- Ni substituting for W at the Σ9 (114)[1-10] symmetric tilt grain boundary in bcc W, one Ni atom per 0.21 nm² of boundary, pulled along its normal at 0 K with the lateral lattice held, 34-site bicrystal 4.5 Å across at its narrowest with boundaries 13 Å apart, strain counted from the clean bicrystal's length, tension positive: RPBE normal stress σ at a strain of 12% 20.2 GPa, normal stress σ at a strain of 15% 20.6 GPa
- interstitially C-doped Σ3 (111)[1-10] symmetric tilt GB in bcc Mo, 1 C atom per 0.17 nm² of GB, loaded normal to the GB at 0 K, lateral dimensions fixed, 30-site bicrystal, minimum width 4.5 Å, GB spacing 14 Å, strain relative to the clean bicrystal length, tension positive: DFT (PBEsol) normal stress σ at a strain of 0% -5.7 GPa, normal stress σ at a strain of 3% 6.7 GPa, normal stress σ at a strain of 6% 16.4 GPa, normal stress σ at a strain of 9% 24.0 GPa, normal stress σ at a strain of 12% 29.8 GPa, normal stress σ at a strain of 15% 34.1 GPa
- Σ5 (310)[001] symmetric tilt grain boundary in fcc Cu, loaded normal to the GB at 0 K, lateral dimensions fixed, 40-site bicrystal, minimum width 3.6 Å, GB spacing 12 Å, 450 eV cutoff, strain relative to the clean bicrystal length, tension positive: DFT (PBEsol) (remark: not fully relaxed) normal stress σ at a strain of 17.25% 11.4 GPa, normal stress σ at a strain of 18% 12.5 GPa
- substitutionally Cd-doped Σ5 (210)[001] symmetric tilt GB in fcc Al, 1 Cd atom per 0.18 nm² of GB, loaded normal to the GB at 0 K, lateral dimensions fixed, 32-site bicrystal, minimum width 4.0 Å, GB spacing 15 Å, strain relative to the clean bicrystal length, tension positive: r2SCAN meta-GGA normal stress σ at a strain of 14.25% 8.0 GPa